Simulation summary

crystal	space group	system	method	remark	result
Ti2GaN	-	(11-20) film, about 9 Å thick (on the ordered crystal's own axes), with Zr for the outermost Ti	GGA-PBEsol	-	calculated energy band gap 0.00 eV
LiMnPO5	P-1	neutral missing Mn atom (v_Mn) (site 2 of 2), 32-site supercell	r2SCAN meta-GGA	doubtful	calculated widest gap in the density of states around EF 0.523 eV; calculated E_LUMO − E_HOMO 0.510 eV